formula	space group	method	remark	highest optical phonon frequency at Γ [1/cm]
V2N	P42/mnm, #136	GFN1-xTB (tight binding)	without LO-TO splitting	490